Calculated properties

Compound & Space group & Case & Theory & Result \\
\hline
F$_6$O$_2$PSb & P$\bar{1}$ & - & HSE06+D3(BJ) & lowest optical phonon at the zone centre (negative if imaginary) 32.31 cm⁻¹ \\
Li2Na2ZrS3Se & P1 & - & r2SCAN meta-GGA & lowest optical phonon at the zone centre (negative if imaginary) 49.02 cm⁻¹; mean electronic relative permittivity 3.585; long-wavelength refractive index (mean over directions) 1.893 \\
PbHOBr & P63mc & - & vdW-DF2 & lowest optical phonon at the zone centre (negative if imaginary) 23.97 cm⁻¹ \\
Ca$_2$GeSe$_4$ & Ama2 & in the unit cell of Sr$_2$GeSe$_4$ & DFT (PBEsol) & lowest optical phonon at the zone centre (negative if imaginary) -29.90 cm⁻¹; mean electronic relative permittivity 6.531; long-wavelength refractive index (mean over directions) 2.556 \\